DFT results

1. CrTeS (space group F-43m, no. 216), T = 300 K: DFT (r2SCAN) frequency below which heat is carried (50%) 28 cm-1, frequency below which heat is carried (90%) 80 cm-1
2. CaCuMg<sub>14</sub>O<sub>16</sub> (space group Pmmm, no. 47), T = 600 K: DFT (r2SCAN) frequency below which heat is carried (50%) 70 cm-1, frequency below which heat is carried (90%) 269 cm-1
3. Sr2YOsO6 (space group P21/c), at 300 K: DFT (r2SCAN) frequency below which heat is carried (50%) 60 cm-1, frequency below which heat is carried (90%) 149 cm-1
4. FeTi<sub>2</sub>O<sub>5</sub> (space group C2/c, no. 15), T = 300 K: r2SCAN+U frequency below which heat is carried (50%) 82 cm-1, frequency below which heat is carried (90%) 253 cm-1
5. BaGa2O4 (space group Cc), at 600 K: DFT (r2SCAN) frequency below which heat is carried (50%) 40 cm-1, frequency below which heat is carried (90%) 189 cm-1
6. YCrOTe<sub>2</sub> (space group C2/m, no. 12), T = 600 K: DFT (r2SCAN) frequency below which heat is carried (50%) 55 cm-1, frequency below which heat is carried (90%) 105 cm-1
7. AgNiF<sub>6</sub> (space group P2<sub>1</sub>/c, no. 14), T = 300 K: r2SCAN+U frequency below which heat is carried (50%) 62 cm-1, frequency below which heat is carried (90%) 137 cm-1
8. Cd3BeTe4 (space group P-43m), at 300 K: r2SCAN+rVV10 frequency below which heat is carried (50%) 31 cm-1, frequency below which heat is carried (90%) 63 cm-1
9. Mg<sub>6</sub>Sn<sub>2</sub>Si (space group Immm, no. 71), T = 600 K: DFT (r2SCAN) frequency below which heat is carried (50%) 54 cm-1, frequency below which heat is carried (90%) 182 cm-1
10. BiInIrO<sub>6</sub> (space group P-31c, no. 163), T = 600 K: DFT (r2SCAN) frequency below which heat is carried (50%) 49 cm-1, frequency below which heat is carried (90%) 396 cm-1
11. KNiAsO<sub>4</sub> (space group R-3, no. 148), T = 300 K: r2SCAN+U frequency below which heat is carried (50%) 51 cm-1, frequency below which heat is carried (90%) 130 cm-1
12. Y<sub>2</sub>Te<sub>3</sub> (space group C2/m, no. 12), T = 300 K: r2SCAN+rVV10 frequency below which heat is carried (50%) 34 cm-1, frequency below which heat is carried (90%) 103 cm-1
13. La<sub>4</sub>FeGa<sub>3</sub>O<sub>12</sub> (space group P-1, no. 2), T = 300 K: r2SCAN+U frequency below which heat is carried (50%) 55 cm-1, frequency below which heat is carried (90%) 258 cm-1
14. LaYO<sub>3</sub> (space group P2<sub>1</sub>/m, no. 11), T = 600 K: DFT (r2SCAN) frequency below which heat is carried (50%) 47 cm-1, frequency below which heat is carried (90%) 202 cm-1
15. HgGaSbTe (space group R3m, no. 160), T = 300 K: r2SCAN+rVV10 frequency below which heat is carried (50%) 46 cm-1, frequency below which heat is carried (90%) 78 cm-1
16. ordered W<sub>0.5</sub>Mo<sub>0.5</sub> (space group Fd-3m, no. 227), T = 300 K: DFT (r2SCAN) frequency below which heat is carried (50%) 107 cm-1, frequency below which heat is carried (90%) 162 cm-1